Calculated properties

| Formula | Symmetry | Theory | Remark | Magnetic moment per atom [μB/atom] |
|---|---|---|---|---|
| Li2Ni5O6 | R-3m | r2SCAN+U+rVV10 | the magnetic order is undecided | 0.0 |
| orthorhombic AgMg2ZnGaTe5 | C222_1 | r2SCAN+rVV10 | - | 0.0 |
| Nb2Fe3Co9P7 | P-6 | r²SCAN | - | 0.5 |
| PbAl12O19 | P63/mmc | r²SCAN | - | 0.0 |